{"compound": "WTe2", "system": "2D slab, uniaxial strain of +1.6% in the sheet plane, transverse to the shortest primitive vector, no Poisson relaxation", "method": "r2SCAN meta-GGA", "ionization potential [eV]": 4.8}
{"compound": "W2Se3Te", "system": "sheet", "method": "DFT (PBEsol)", "remark": "doubtful", "ionization potential [eV]": 5.2}
{"compound": "Mo2S3Se", "system": "2D slab, +1% in-plane biaxial strain", "method": "DFT (PBE)", "remark": "doubtful", "ionization potential [eV]": 5.9}
{"compound": "GeBi2Te4", "system": "2D slab, in-plane uniaxial ε = -0.8%, ⊥ shortest lattice translation", "method": "DFT (PBE)", "remark": "doubtful: the k-points may have missed a band edge, or a crossing of bands", "ionization potential [eV]": 5.2}
{"compound": "In2SeS", "system": "2D slab, +3% in-plane biaxial strain", "method": "RPBE", "remark": "doubtful", "ionization potential [eV]": 6.0}
{"compound": "W3MoS7Te", "system": "2D slab, +2.4% in-plane biaxial strain", "method": "DFT (PBE)", "remark": "doubtful", "ionization potential [eV]": 5.1}
{"compound": "NaSbSeTe", "system": "sheet, +2.4% uniaxial strain along a shortest lattice vector", "method": "rev-vdW-DF2", "ionization potential [eV]": 5.1}
{"compound": "WSe2", "system": "2D slab, +2% in-plane biaxial strain", "method": "HSE06@PBE", "ionization potential [eV]": 5.3}
{"compound": "InGaSe2", "system": "2D slab", "method": "HSE06@PBE", "remark": "doubtful", "ionization potential [eV]": 6.5}
{"compound": "WMoSe3Te", "system": "sheet, +0.75% uniaxial strain along a shortest lattice vector", "method": "DFT (PBE)", "remark": "doubtful", "ionization potential [eV]": 5.2}
{"compound": "AuBr", "system": "2D slab", "method": "PBEsol+SOC", "ionization potential [eV]": 5.8}
{"compound": "Cd2ZnCl6", "system": "2D slab, +3.6% in-plane biaxial strain", "method": "PBE+D3", "ionization potential [eV]": 8.0}
{"compound": "PbO", "system": "2D slab, +2% uniaxial strain along the shortest lattice vector", "method": "DFT (PBE)", "ionization potential [eV]": 4.5}
{"compound": "GeSb2Te4", "system": "sheet, +2% uniaxial strain along a shortest lattice vector, other dimensions held", "method": "DFT (PBE)", "ionization potential [eV]": 5.0}
{"compound": "In6TeSSe4", "system": "2D slab, uniaxial strain of +3.2% in the sheet plane, transverse to the shortest primitive vector, no Poisson relaxation", "method": "r2SCAN meta-GGA", "remark": "doubtful", "ionization potential [eV]": 6.0}
{"compound": "Bi2Al2As3I3", "system": "2D slab, in the Bi2Al2As3Br3 lattice", "method": "r2SCAN meta-GGA", "remark": "doubtful", "ionization potential [eV]": 5.2}
{"compound": "ZrNBr", "system": "2D slab", "method": "DFT (PBEsol)", "ionization potential [eV]": 6.3}
{"compound": "WMoS3Se", "system": "sheet", "method": "DFT (PBEsol)", "remark": "doubtful", "ionization potential [eV]": 5.5}
{"compound": "BiSbSeTe2", "system": "2D slab", "method": "DFT-LDA", "ionization potential [eV]": 5.3}
{"compound": "Sn2Ge2SeTe3", "system": "2D slab, +1.6% in-plane biaxial strain", "method": "r2SCAN+rVV10", "remark": "doubtful", "ionization potential [eV]": 4.2}
{"compound": "TiZr2S6", "system": "2D slab, in-plane uniaxial ε = -1.2%, ⊥ shortest lattice translation", "method": "DFT (PBE)", "ionization potential [eV]": 6.1}
{"compound": "WSSe", "system": "2D slab, +1.6% in-plane biaxial strain", "method": "DFT (PBEsol)", "remark": "doubtful", "ionization potential [eV]": 5.8}
{"compound": "BiSbS3", "system": "2D slab", "method": "HSE06@PBE", "remark": "doubtful", "ionization potential [eV]": 6.4}
{"compound": "Ti4N4Cl3Br", "system": "2D slab", "method": "r2SCAN+rVV10", "remark": "doubtful", "ionization potential [eV]": 6.8}
{"compound": "ZnO", "system": "2D slab, +3% in-plane biaxial strain", "method": "PBE+D4+U", "ionization potential [eV]": 4.8}
{"compound": "GeBi2STe3", "system": "2D slab, uniaxial strain of +4.5% in the sheet plane, transverse to the shortest primitive vector, no Poisson relaxation", "method": "DFT-LDA", "remark": "doubtful: the k-points may have missed a band edge, or a crossing of bands", "ionization potential [eV]": 5.6}
{"compound": "Cu2SO4", "system": "sheet", "method": "DFT (PBE)", "ionization potential [eV]": 5.5}
{"compound": "BiSb3S6", "system": "2D slab, +0.8% in-plane biaxial strain", "method": "PBE+D3(BJ)", "ionization potential [eV]": 5.9}
{"compound": "P", "system": "sheet", "method": "DFT (PBEsol)", "ionization potential [eV]": 4.9}
{"compound": "MoS3", "system": "2D slab", "method": "r2SCAN+rVV10", "ionization potential [eV]": 6.8}
{"compound": "GaTeCl", "system": "2D slab", "method": "r2SCAN+rVV10", "ionization potential [eV]": 6.8}
{"compound": "Sb2SSeI2", "system": "sheet, +1.5% biaxial strain in its plane", "method": "PBE+D3(BJ)", "ionization potential [eV]": 6.1}